Computed values

AlTi₅Rh₂Cu₄ [I4mm, tetragonal]; PBEsol; V/N: 13.9 Å^3/atom
HgGa2Se3Te [P1]; HSE06; calculated largest energy gap near the Fermi level: 1.631 eV; calculated HOMO-LUMO energy gap ΔE_HL: 1.631 eV
PtBaTe [P6₃/mmc, hexagonal], (11-20) face, film 4.6 angstroms in thickness; MGGAC; conduction band minimum below the vacuum level: 2.73 eV
Sn₂Pt₄YCa [P-6m2, hexagonal], (11-20) face, film 4.5 angstroms in thickness; HISS (remark: doubtful); DOS within ~0.2 eV of E_F: 0.467 states/eV per atom
YSc2Al6 [P6/mmm], (10-10) surface, 20.1 Å film; r²SCAN+SOC (remark: doubtful: it includes the strain energy of another functional's geometry); surface energy σ: 1.34 J/m^2
GaPd₈Te₂ [P-1, triclinic], (001) face, film 12.7 angstroms in thickness; rev-vdW-DF2; DOS within ~0.2 eV of E_F: 0.461 states/eV per atom
Ba₂CN₂I₂ [C2/m, monoclinic], (010) face, film 11.9 angstroms in thickness; vdW-DF2 (remark: doubtful: it includes the strain energy of another functional's geometry); surface energy σ: 0.33 J/m^2
InPt₃ [P6₃/mmc, hexagonal], neutral Pt-on-In antisite defect (Pt_In), 24 atoms per supercell; TASK; DOS within ~0.4 eV of E_F: 0.853 states/eV per atom
MgCa₂S₃ [P-3m1, trigonal]; PET-OMat-S (machine-learned potential); lowest optical phonon frequency at Γ (imaginary shown as negative): 121.4 cm-1
B₇P₂As₃Sb₂ [R3m, rhombohedral], Ni at the B position (Ni_B) (next to 1 As and 3 P), 1 of 28 replaced; MS-B86bl (remark: doubtful: it includes the strain energy of another functional's geometry); substitutional energy: 1.19 eV
HfMoCr4 [F-43m]; HSE06; DOS within ~0.4 eV of E_F: 0.627 states/eV per atom
BiZnCu [F-43m, cubic], (110) face, film 8.7 angstroms in thickness; PBEsol; electron work function: 3.81 eV
Nb₃N₂ [R-3c, rhombohedral], (10-11) face, film 8.7 angstroms in thickness; TM; electron work function: 3.35 eV
ZnSrOTe [Cmc2₁, orthorhombic]; HSE06; calculated energy gap: 2.75 eV
Ba9In4 [I4/m], (101) surface, 10.8 Å film; r2SCAN; mean nearest-neighbour (NN) spacing: 3.544 Å; film thickness (nucleus to nucleus): 9.444 Å; minimum interatomic distance: 3.443 Å
MoHf₅N₆ [P-62m, hexagonal], (10-10) face, film 13.8 angstroms in thickness; HSE06 (remark: doubtful: it includes the strain energy of another functional's geometry); surface energy σ: 2.65 J/m^2
P [Amm2, orthorhombic], neutral P vacancy (V_P) (site 3 of 4), supercell size: 24 atoms, reference: pure elements; r²SCAN+rVV10; defect formation enthalpy ΔH_f: 1.89 eV
Ba3Sr3Mg2 [Immm]; r²SCAN+SOC (remark: doubtful: it includes the strain energy of another functional's geometry); ΔH_f: -0.02 eV atom⁻¹
Cr3Co [Pm-3n]; r²SCAN-L; magnetic moment per atom: 0.54 μB/atom
V₂NbC₂ [R-3m, rhombohedral]; LDA; DOS within ~0.2 eV of E_F: 0.521 states/eV per atom
GeS [R3m, rhombohedral], (11-20) face, film 5.6 angstroms in thickness; PET-OMAD-S (machine-learned potential); surface energy σ: 0.51 J/m^2
Co₂ZrP₂ [I4/mmm, tetragonal]; MACE-MPA-0 (machine-learned potential); single-crystal elastic constant C44: 77.17 GPa; Hill-averaged Poisson ratio: 0.326; polycrystalline P-wave velocity: 6.558 km s⁻¹; aggregate shear-wave velocity V_S: 3.334 km s⁻¹; θ_D from the mean sound velocity: 477.2 K
β-Li3TaO4 [C2/c]; PBEsol; ΔH_f: -2.58 eV atom⁻¹
D019 Ir₃W, (10-10) face, film 14.3 angstroms in thickness; HSE06; calculated energy gap: 0.00 eV
PbSnO3 [R-3c], (11-20) surface, 11.6 Å film; r2SCAN; ionization potential: 5.86 eV
GaFe₆Ge [P-6m2, hexagonal], neutral Ge-on-Fe antisite defect (Ge_Fe) (site 2 of 2), supercell size: 24 atoms, reference: pure elements; PBEsol; defect formation enthalpy ΔH_f: 0.62 eV
AlCu₂TeSe₂ [Cm, monoclinic], Cl at the Te position (Cl_Te), 1 of 6 replaced; r2SCAN; DOS within ~0.4 eV of E_F: 0.488 states/eV per atom
ordered CaRh₂In₀.₅Ga₁.₅ [P-4m2, tetragonal], neutral In-on-Rh antisite defect (In_Rh) (site 1 of 3), supercell size: 30 atoms, reference: pure elements; HSE06 (remark: doubtful: it includes the strain energy of another functional's geometry); defect formation enthalpy ΔH_f: 2.11 eV
Ga₂Ag₃Au₈ [Cmmm, orthorhombic], neutral vacancy on the Ag sublattice (V_Ag) (10-fold site), supercell size: 26 atoms, reference: pure elements; PBEsol; defect formation enthalpy ΔH_f: 0.74 eV
PbCd3Se2Te2 [Amm2], (010) surface, 15.1 Å film; PBEsol; ionization potential: 5.15 eV
LiCNS [Pnma, orthorhombic], (010) face, film 7.3 angstroms in thickness; N12-SX (remark: doubtful: the cells may differ in a second way, such as a distortion that only some of them made, so their differences needn't come from the stated change); calculated smallest direct gap: 5.539 eV
Pt₂Sn₂TiSe₁₀ [C2/m, monoclinic], ultrathin sheet, 1L; rev-vdW-DF2 (remark: doubtful: it includes the strain energy of another functional's geometry); ΔH_f: -0.39 eV atom⁻¹